{"compound": "La3AsS3", "space_group": "C2", "method": "r²SCAN+rVV10", "theoretical density [g/cm³]": 5.68, "cohesive energy per atom [eV atom⁻¹]": 5.92}
{"compound": "KHf3Pd5", "space_group": "P4/nmm", "method": "r²SCAN+rVV10", "theoretical density [g/cm³]": 10.13, "signed distance to the hull of all other phases (positive above) [meV per atom]": 80, "cohesive energy per atom [eV atom⁻¹]": 5.43, "N(E_F) [per eV per atom]": 0.51}
{"compound": "scheelite-type SrZnF4", "method": "r2SCAN", "theoretical density [g/cm³]": 4.41, "cohesive energy per atom [eV atom⁻¹]": 4.53}
{"compound": "ThGa2", "space_group": "P4/nmm", "method": "PBE", "theoretical density [g/cm³]": 9.04, "signed distance to the hull of all other phases (positive above) [meV per atom]": 205, "cohesive energy per atom [eV atom⁻¹]": 4.28, "N(E_F) [per eV per atom]": 0.48}
{"compound": "BaAgSb", "space_group": "P63/mmc", "method": "r2SCAN", "theoretical density [g/cm³]": 6.38, "cohesive energy per atom [eV atom⁻¹]": 3.42}
{"compound": "Pd5AgTe2", "space_group": "I4/mmm", "method": "r²SCAN+rVV10", "theoretical density [g/cm³]": 9.59, "signed distance to the hull of all other phases (positive above) [meV per atom]": 88, "cohesive energy per atom [eV atom⁻¹]": 3.99, "N(E_F) [per eV per atom]": 0.76}
{"compound": "PdAs2O6", "space_group": "P-31m", "method": "r²SCAN+rVV10", "theoretical density [g/cm³]": 6.21, "signed distance to the hull of all other phases (positive above) [meV per atom]": -38, "cohesive energy per atom [eV atom⁻¹]": 4.23}
{"compound": "GdCrGe3", "space_group": "P63/mmc", "method": "r2SCAN", "theoretical density [g/cm³]": 7.61, "signed distance to the hull of all other phases (positive above) [meV per atom]": 59, "cohesive energy per atom [eV atom⁻¹]": 4.22, "N(E_F) [per eV per atom]": 0.27}
{"compound": "SmCo2Ge2", "space_group": "I4/mmm", "method": "r2SCAN", "theoretical density [g/cm³]": 8.44, "signed distance to the hull of all other phases (positive above) [meV per atom]": -47, "N(E_F) [per eV per atom]": 0.52}
{"compound": "Ca2MgO2Br2", "space_group": "I4/mmm", "method": "r²SCAN+rVV10", "theoretical density [g/cm³]": 3.84, "signed distance to the hull of all other phases (positive above) [meV per atom]": 64, "cohesive energy per atom [eV atom⁻¹]": 4.86}
{"compound": "Mg3Al", "space_group": "Fm-3m", "method": "PBEsol", "theoretical density [g/cm³]": 2.02, "N(E_F) [per eV per atom]": 0.39}
{"compound": "CaMg2Bi2", "space_group": "P-3m1", "method": "r²SCAN+rVV10", "theoretical density [g/cm³]": 5.66, "signed distance to the hull of all other phases (positive above) [meV per atom]": -93, "cohesive energy per atom [eV atom⁻¹]": 2.89, "measured": "density = 5.8 g/cm³ (Al2CaSi2 type, direct density measurement)"}
{"compound": "Sc2Al6H", "space_group": "Imm2", "method": "r2SCAN", "theoretical density [g/cm³]": 3.02, "cohesive energy per atom [eV atom⁻¹]": 3.90, "N(E_F) [per eV per atom]": 0.26}
{"compound": "GdIr2", "space_group": "Fd-3m", "method": "r2SCAN", "theoretical density [g/cm³]": 16.62, "signed distance to the hull of all other phases (positive above) [meV per atom]": -170, "cohesive energy per atom [eV atom⁻¹]": 6.92, "N(E_F) [per eV per atom]": 0.45}
{"compound": "CsTi2S4", "space_group": "R-3m", "method": "PBE", "theoretical density [g/cm³]": 3.35, "signed distance to the hull of all other phases (positive above) [meV per atom]": -34, "cohesive energy per atom [eV atom⁻¹]": 4.80, "N(E_F) [per eV per atom]": 0.50}
{"compound": "TlSc2InS4", "space_group": "R-3m", "method": "r²SCAN+rVV10", "theoretical density [g/cm³]": 4.90, "signed distance to the hull of all other phases (positive above) [meV per atom]": 42, "cohesive energy per atom [eV atom⁻¹]": 4.76}